Calculated properties

* U3Au3Sn4 (I-43d), face: (1 0 0): PET-OMat, on slabs that it relaxed and DFT didn't ⟨γ⟩_Wulff (MLIP-only slab relaxation) 0.91 J m⁻², percentage of total facet area on the dominant form of the equilibrium habit, from slabs relaxed by a machine-learned force field (MLFF) alone 39 %, Wulff shape flatness (slabs relaxed with an MLIP only) 1, elongation of the equilibrium crystal shape from slabs relaxed only with a machine-learning interatomic potential 1, Wulff particle sphericity Ψ (slabs relaxed by MLFF only) 0.98, percentage of {100} faces in the equilibrium morphology by area, from slabs optimized solely with a machine-learning force field 0.00 %
* Cu3 Sn4 U3 (I-43d), face: (1 0 0): PET-OMat, on slabs that it relaxed and DFT didn't ⟨γ⟩_Wulff (MLIP-only slab relaxation) 1.13 J m⁻², percentage of total facet area on the dominant form of the equilibrium habit, from slabs relaxed by a machine-learned force field (MLFF) alone 50 %, Wulff shape flatness (slabs relaxed with an MLIP only) 1, elongation of the equilibrium crystal shape from slabs relaxed only with a machine-learning interatomic potential 1, Wulff particle sphericity Ψ (slabs relaxed by MLFF only) 0.98, percentage of {100} faces in the equilibrium morphology by area, from slabs optimized solely with a machine-learning force field 1 %
* B4 Re1 U1 (Cmmm): PET-OMat, on slabs that it relaxed and DFT didn't ⟨γ⟩_Wulff (MLIP-only slab relaxation) 2.40 J m⁻², percentage of total facet area on the dominant form of the equilibrium habit, from slabs relaxed by a machine-learned force field (MLFF) alone 43 %, Wulff shape flatness (slabs relaxed with an MLIP only) 1.04, elongation of the equilibrium crystal shape from slabs relaxed only with a machine-learning interatomic potential 1.04, Wulff particle sphericity Ψ (slabs relaxed by MLFF only) 0.94